Relaxed structures from a DFT study of these cases:
- a Ga dangling bond (backed by two As and one O) with Si in place of the Ga near the interface of Al2O3 on Ga-terminated GaAs(001)
- a Ga dangling bond (backed by two As and one O) near the interface of Al2O3 on Ga-terminated GaAs(001)

They can include metastable forms and reference structures, such as a clean host or a free molecule. Learned potentials proposed many of the starting structures, and made any amorphous part.

A periodic cell (Al56As48Ga55HO95Si, charge -2), relaxed in HSE06:
256
Lattice="11.3358 0 0 0 11.3358 0 -0.0466 0.1965 31.2178" pbc="T T T"
Si 10.769 0.79 0.132
O 1.958 4.31 0.174
Ga 2.614 8.792 0.238
Ga 8.716 8.768 0.156
Ga 8.644 2.439 0.311
Ga 5.996 5.256 0.417
Ga 5.293 0.592 0.547
Ga 2.834 2.954 0.938
As 9.793 4.475 1.513
As 1.325 7.142 1.487
As 7.06 7.303 1.46
As 9.93 10.322 1.611
As 4.073 10.14 1.711
As 1.131 1.492 1.816
As 6.995 1.569 1.906
As 4.381 4.417 2.019
Ga 0.007 8.706 2.906
Ga 11.215 3.158 3.046
Ga 8.486 5.914 2.968
Ga 5.593 8.655 2.971
Ga 2.722 5.872 3.067
Ga 2.649 0.141 3.179
Ga 8.404 0.067 3.179
Ga 5.715 2.995 3.392
As 9.884 7.323 4.43
As 9.821 1.638 4.484
As 1.345 4.447 4.534
As 4.171 7.288 4.473
As 6.965 10.001 4.545
As 4.135 1.555 4.592
As 7.15 4.521 4.585
As 1.299 10.029 4.559
Ga 11.225 0.195 5.889
Ga 5.6 5.865 5.901
Ga 11.259 5.889 5.893
Ga 8.443 8.631 5.922
Ga 2.773 8.664 5.939
Ga 5.572 0.126 5.954
Ga 2.733 3.007 5.964
Ga 8.475 3.018 5.968
As 7.011 1.585 7.344
As 4.193 4.432 7.34
As 9.844 10.089 7.335
As 1.323 1.558 7.368
As 9.884 4.438 7.369
As 7.015 7.236 7.373
As 1.347 7.258 7.365
As 4.171 10.062 7.394
Ga 8.436 0.161 8.743
Ga 2.748 0.143 8.787
Ga 5.591 2.996 8.759
Ga 11.258 2.988 8.774
Ga 2.777 5.836 8.755
Ga 8.425 5.802 8.777
Ga 5.604 8.653 8.788
Ga 11.265 8.684 8.769
As 9.843 1.549 10.205
As 4.189 1.559 10.184
As 1.367 4.398 10.152
As 7.013 4.384 10.22
As 4.174 7.248 10.214
As 9.838 7.245 10.176
As 1.35 10.062 10.242
As 7.041 10.081 10.175
Ga 11.29 5.821 11.539
Ga 5.628 0.14 11.588
Ga 11.271 0.154 11.648
Ga 8.398 2.916 11.632
Ga 2.746 2.967 11.566
Ga 5.603 5.836 11.614
Ga 8.429 8.656 11.602
Ga 2.766 8.639 11.681
As 9.899 4.358 12.924
As 4.146 4.387 12.956
As 6.985 7.297 13.044
As 4.253 10.081 13.042
As 6.989 1.499 13.108
As 1.375 1.58 13.053
As 1.322 7.166 13.054
As 9.872 10.019 13.052
Ga 8.488 5.8 14.24
Ga 2.876 0.198 14.435
Ga 5.482 2.982 14.407
Ga 11.277 3.023 14.443
Ga 2.772 5.737 14.447
Ga 11.299 8.623 14.499
Ga 8.427 11.347 14.498
Ga 5.542 8.647 14.59
As 6.998 4.473 15.575
As 9.875 1.516 15.8
As 9.837 7.071 15.829
As 1.582 9.989 15.778
As 3.998 7.232 15.889
As 4.119 1.669 15.995
As 1.369 4.333 15.965
As 7.086 9.976 16.086
Ga 8.22 2.913 16.892
Ga 0.221 0.203 16.98
Ga 5.614 5.851 17.034
Ga 5.814 0.413 17.233
Ga 0.164 5.985 17.333
Ga 8.198 8.034 17.354
Ga 2.385 2.723 17.618
Ga 2.639 8.602 17.702
O 7.001 1.788 17.875
O 0.904 7.686 17.906
H 5.015 4.778 18.011
O 6.657 7.177 17.954
O 1.294 1.232 18.189
O 11.175 10.399 18.421
O 8.708 3.696 18.458
O 4.31 8.393 18.633
O 4.788 11.245 18.69
Al 11.099 8.696 18.819
O 11.256 5.072 18.92
O 9.424 7.996 18.858
O 2.839 3.88 19.008
O 2.331 9.975 19.214
Al 7.543 2.42 19.5
Al 5.801 7.608 19.554
Al 1.123 11.279 19.561
Al 10.032 3.862 19.681
Al 4.045 9.741 19.794
Al 5.201 0.785 20.125
O 6.38 3.764 20.072
Al 4.374 4.035 20.113
Al 1.378 4.745 20.143
O 4.899 6.031 20.219
O 6.915 0.748 20.301
O 9.143 2.277 20.284
O 0.351 3.155 20.337
O 1.877 6.586 20.302
O 7.332 6.885 20.393
O 6.08 9.301 20.402
Al 8.873 7.662 20.582
O -0.02 8.575 20.587
O 4.343 2.221 20.712
O 9.04 4.893 20.849
Al 7.229 5.175 20.812
O 10.898 11.252 20.763
O 1.857 0.873 20.994
Al 3.46 6.678 21.066
O 3.873 8.421 21.145
O 8.733 9.342 21.092
Al 7.326 10.479 21.196
O 4.274 11.003 21.174
Al 9.739 1.099 21.343
O 3.06 4.635 21.292
Al 0.558 7.05 21.428
O 0.291 5.266 21.64
Al 10.394 9.775 21.587
Al 0.905 2.199 21.666
Al 3.378 1.166 21.849
O 9.889 7.104 22.033
O 8.56 0.208 22.195
Al 5.018 9.245 22.278
Al 9.979 5.227 22.395
O 6.761 5.186 22.52
O 10.771 1.83 22.589
O 2.179 2.697 22.823
O 6.463 10.307 22.824
O 3.543 6.551 22.92
O 1.047 7.637 23.033
O 6.041 7.854 23.049
Al 2.986 4.452 23.055
O 6.652 2.081 23.247
O 9.01 3.819 23.279
Al 5.389 6.162 23.343
O 10.772 9.642 23.298
O 3.998 0.789 23.457
Al 7.217 3.759 23.507
O 4.643 4.38 23.599
O 3.716 9.368 23.599
Al 7.656 0.31 23.745
Al 10.63 7.572 23.839
Al 2.632 7.894 23.84
Al 9.849 2.438 23.978
O 10.63 5.776 24.015
Al 7.12 8.839 24.134
O 1.51 0.62 24.269
Al 5.344 1.55 24.294
O 8.258 10.148 24.546
Al 0.412 10.59 24.451
Al 3.104 10.854 24.49
Al 1.552 2.527 24.64
O 2.046 4.405 24.571
O 8.784 7.773 24.658
O 8.786 1.341 24.759
O 11.17 3.063 24.919
O 1.78 9.603 25.026
O 6.819 4.196 25.142
O 5.294 6.264 25.087
O 6.437 0.463 25.205
Al 5.024 4.406 25.401
Al 10.897 4.772 25.409
O 4.631 2.615 25.454
O 2.339 7.13 25.501
Al 9.472 9.33 25.512
O 11.015 8.09 25.574
O 6.103 8.942 25.666
O 10.645 10.684 25.782
O 4.002 11.365 25.953
Al 2.268 5.405 26.064
O 9.415 5.094 26.321
Al 5.904 7.291 26.343
Al 1.311 8.388 26.262
Al 7.868 1.072 26.378
O 2.011 2.262 26.377
Al 8.99 7.028 26.51
Al 5.634 10.532 26.517
Al 3.719 1.712 26.635
O 3.788 4.795 26.641
Al 7.62 4.513 26.728
O 0.644 5.193 26.737
O 7.366 6.438 26.78
O 7.925 2.729 26.941
O 8.861 8.817 27.076
Al 10.618 11.091 27.489
O 6.89 11.339 27.539
O 9.271 0.789 27.569
O 4.732 7.12 27.633
Al 0.898 2.273 27.835
O 6.071 4.444 27.782
O 2.07 8.87 27.798
O 4.772 9.744 27.894
O 0.764 0.513 28.032
O 10.698 3.138 28.012
O 9.928 6.852 28.028
Al 10.351 5.091 28.142
O 4.317 1.855 28.197
Al 9.021 2.498 28.326
Al 4.527 5.418 28.264
Al 3.705 8.332 28.313
O 10.973 9.671 28.428
O 8.606 4.397 28.677
Al 9.638 8.517 28.752
O 2.906 5.625 28.904
Al 1.324 10.292 29.015
O 1.905 2.879 29.152
Al 7.482 11.352 29.237
Al 6.943 4.564 29.336
O 2.922 11.289 29.437
Al 3.236 1.712 29.496
Al 4.468 10.422 29.478
O 0.061 5.313 29.619
O 8.129 1.673 29.688
Al 1.737 4.657 29.711
O 8.36 9.795 29.678
O 5.594 5.658 29.83
O 3.86 8.802 30.026
O 5.872 11.232 30.173
O 9.788 7.746 30.479
O 1.163 9.664 30.606
O 7.169 4.076 31.005
O 3.947 2.01 31.076
Ga 10.859 6.29 31.162

A periodic cell (Al56As48Ga56H2O95), relaxed in r2SCAN:
257
Lattice="11.3358 0 0 0 11.3358 0 -0.0466 0.1965 31.2178" pbc="T T T"
Ga 8.186 2.723 0.235
O 1.855 4.193 0.223
Ga 8.668 8.697 0.161
Ga 2.596 8.879 0.297
Ga 0.139 11.25 0.317
Ga 5.81 5.456 0.352
Ga 5.308 0.557 0.534
Ga 2.888 2.92 0.941
As 9.832 4.293 1.374
As 1.315 7.13 1.441
As 7.07 7.257 1.48
As 9.913 10.047 1.739
As 4.137 10.107 1.745
As 1.353 1.358 1.882
As 7.022 1.477 1.907
As 4.391 4.416 1.989
Ga 8.48 5.74 2.914
Ga 11.238 2.973 2.987
Ga 0.006 8.535 3.032
Ga 5.637 8.599 3.013
Ga 2.732 5.837 3.05
Ga 8.486 0.028 3.215
Ga 2.776 0.054 3.311
Ga 5.734 2.968 3.363
As 9.885 7.125 4.429
As 9.873 1.567 4.51
As 1.347 4.351 4.45
As 4.184 7.233 4.472
As 7.02 9.955 4.539
As 4.226 1.512 4.629
As 7.167 4.443 4.582
As 1.339 9.932 4.582
Ga 11.277 0.102 5.922
Ga 2.758 2.955 5.948
Ga 5.616 5.809 5.905
Ga 11.288 5.751 5.907
Ga 8.475 8.531 5.908
Ga 5.643 0.072 5.996
Ga 8.501 2.954 5.985
Ga 2.802 8.586 5.981
As 4.21 4.374 7.327
As 9.869 9.999 7.32
As 1.359 1.503 7.357
As 7.061 1.527 7.366
As 9.905 4.355 7.385
As 1.366 7.162 7.354
As 7.034 7.174 7.364
As 4.207 10.005 7.391
Ga 2.781 0.089 8.792
Ga 8.476 0.084 8.756
Ga 5.611 2.941 8.765
Ga 11.287 2.914 8.792
Ga 8.447 5.746 8.784
Ga 2.801 5.771 8.768
Ga 5.63 8.597 8.798
Ga 11.293 8.605 8.77
As 4.209 1.509 10.181
As 9.87 1.483 10.205
As 1.385 4.341 10.152
As 7.028 4.336 10.212
As 4.193 7.196 10.207
As 9.855 7.191 10.174
As 1.37 10.007 10.224
As 7.062 10.026 10.174
Ga 11.308 5.771 11.544
Ga 5.647 0.091 11.592
Ga 2.764 2.919 11.571
Ga 8.417 2.866 11.627
Ga 5.619 5.791 11.618
Ga 8.448 8.608 11.611
Ga 11.296 0.097 11.655
Ga 2.786 8.595 11.68
As 4.157 4.348 12.949
As 9.906 4.319 12.915
As 1.387 1.54 13.047
As 1.335 7.13 13.046
As 6.995 7.258 13.04
As 4.265 10.041 13.038
As 7.002 1.461 13.098
As 9.883 9.98 13.052
Ga 8.495 5.763 14.238
Ga 2.891 0.166 14.432
Ga 5.495 2.95 14.4
Ga 11.283 2.989 14.438
Ga 2.783 5.703 14.443
Ga 11.311 8.589 14.499
Ga 8.437 11.317 14.499
Ga 5.551 8.611 14.596
As 6.997 4.448 15.567
As 9.874 1.497 15.796
As 9.835 7.046 15.82
As 1.584 9.974 15.771
As 4.003 7.195 15.889
As 4.123 1.649 15.982
As 1.362 4.319 15.953
As 7.087 9.957 16.088
Ga 8.222 2.9 16.884
Ga 0.223 0.193 16.97
Ga 5.621 5.822 17.035
Ga 5.811 0.402 17.225
Ga 0.163 5.982 17.322
Ga 8.208 8.02 17.347
Ga 2.379 2.721 17.601
Ga 2.638 8.591 17.685
O 6.993 1.785 17.875
O 6.662 7.161 17.946
O 0.898 7.687 17.899
H 5.035 4.755 18.025
O 1.286 1.239 18.183
O 8.699 3.706 18.447
O 11.161 10.409 18.421
O 4.308 8.399 18.632
O 4.776 11.245 18.687
Al 11.1 8.704 18.818
O 11.249 5.088 18.92
O 9.423 8.005 18.863
O 2.83 3.886 18.988
O 2.312 9.984 19.208
Al 7.534 2.432 19.496
Al 5.811 7.623 19.538
Al 1.109 11.292 19.556
Al 10.023 3.875 19.671
Al 4.02 9.755 19.78
Al 5.194 0.796 20.115
O 6.377 3.78 20.076
Al 4.372 4.045 20.088
Al 1.374 4.758 20.129
O 4.902 6.063 20.219
O 6.908 0.762 20.311
O 9.127 2.305 20.297
O 0.338 3.171 20.34
O 1.861 6.611 20.284
O 7.331 6.911 20.395
O 6.066 9.314 20.417
Al 8.87 7.69 20.584
O -0.027 8.603 20.596
O 4.337 2.234 20.707
Al 7.231 5.198 20.801
O 10.884 11.28 20.768
O 9.041 4.912 20.851
O 1.847 0.882 20.998
Al 3.449 6.71 21.033
O 8.725 9.368 21.117
O 3.822 8.457 21.151
Al 7.317 10.503 21.204
O 4.27 11.013 21.181
O 3.051 4.655 21.26
Al 9.725 1.126 21.351
Al 0.557 7.075 21.424
Al 10.392 9.805 21.599
Al 0.893 2.211 21.665
O 0.301 5.288 21.66
Al 3.37 1.179 21.84
O 9.878 7.131 22.048
O 8.551 0.245 22.225
Al 4.981 9.297 22.256
Al 9.979 5.254 22.394
O 6.766 5.219 22.518
O 10.762 1.847 22.609
O 2.167 2.729 22.816
O 6.442 10.342 22.841
O 3.522 6.563 22.9
Al 2.961 4.482 23.018
O 1.029 7.677 23.039
O 6.007 7.894 23.036
O 6.656 2.102 23.241
O 9.008 3.845 23.299
Al 5.38 6.196 23.304
O 10.743 9.688 23.332
O 3.976 0.81 23.462
Al 7.215 3.787 23.489
O 4.625 4.401 23.565
O 3.682 9.399 23.613
Al 7.639 0.365 23.761
Al 10.612 7.613 23.836
Al 2.631 7.904 23.805
Al 9.841 2.458 23.994
O 10.609 5.816 24.032
Al 7.08 8.904 24.103
O 1.482 0.679 24.285
Al 5.322 1.596 24.267
Al 0.372 10.663 24.483
Al 3.073 10.888 24.503
Al 1.542 2.563 24.626
O 2.025 4.446 24.55
O 8.223 10.201 24.566
O 8.759 7.817 24.679
O 8.765 1.393 24.827
O 11.156 3.087 24.947
O 6.791 4.196 25.137
O 5.286 6.284 25.06
O 1.74 9.69 25.082
O 6.404 0.526 25.227
O 4.598 2.659 25.424
Al 4.98 4.442 25.358
Al 10.865 4.796 25.405
O 2.322 7.177 25.494
Al 9.444 9.386 25.509
O 10.987 8.139 25.591
O 6.076 8.991 25.654
O 10.59 10.762 25.827
Al 2.237 5.444 26.023
O 3.97 11.394 25.983
Al 1.292 8.431 26.247
O 9.386 5.112 26.344
Al 5.873 7.336 26.308
Al 7.817 1.138 26.417
O 2.011 2.311 26.378
Al 8.974 7.087 26.498
Al 5.616 10.579 26.506
Al 3.719 1.757 26.622
O 3.753 4.838 26.632
Al 7.588 4.554 26.686
O 0.621 5.23 26.74
O 7.345 6.493 26.789
O 7.923 2.786 27.03
O 8.864 8.892 27.103
Al 10.553 11.119 27.542
O 4.651 7.164 27.565
O 6.848 11.397 27.567
O 9.164 0.777 27.791
Al 0.899 2.317 27.809
O 6.065 4.528 27.794
O 2.038 8.927 27.82
O 4.79 9.758 27.899
O 0.724 0.558 28.024
O 10.694 3.168 28.024
O 9.934 6.9 28.013
Al 10.379 5.144 28.116
O 4.376 1.954 28.164
Al 4.505 5.474 28.225
Al 3.69 8.389 28.298
Al 9.022 2.603 28.415
O 10.987 9.722 28.516
O 8.639 4.481 28.796
Al 9.643 8.546 28.755
Al 1.377 10.379 28.924
O 2.965 5.587 29.032
O 1.909 2.877 29.15
Al 7.585 11.407 29.217
Al 6.949 4.823 29.293
O 2.958 11.358 29.341
Al 3.298 1.781 29.454
Al 4.501 10.48 29.452
O 0.103 5.346 29.586
O 8.393 9.821 29.718
Al 1.745 4.625 29.753
O 5.637 5.967 29.756
O 8.213 1.802 29.871
O 3.739 8.899 30.02
O 5.922 11.263 30.157
H 10.794 0.93 30.38
O 9.799 7.734 30.476
O 1.177 10.096 30.712
O 6.913 4.203 30.942
O 4.001 2.006 31.054
Ga 10.86 6.263 31.119
